crystal & space group & theory & result \\
\hline
Yb-Mn compound Yb$_{6}$Mn$_{23}$ & No. 225 & r²SCAN & magnetic moment on the ytterbium atom 0.17 Bohr magnetons \\
Ti4SiB & P4/mcc & r²SCAN & reflectance at a wavelength of 450 nm 49 %; reflectance at a wavelength of 550 nm 50 %; reflectance at a wavelength of 633 nm 48 %; reflectance at a wavelength of 650 nm 48 % \\
Rh-Pt compound Rh$_{5}$Pt$_{7}$ & No. 12 & r²SCAN & ρλ figure of merit along the worst transport axis 5.98 ×10⁻¹⁶ Ω m²; transport spin polarization P$_{t}$ 3 % \\
Ca1 Co1 O1 S1 & No. 186 & r²SCAN & net magnetization 0.0 μB per atom \\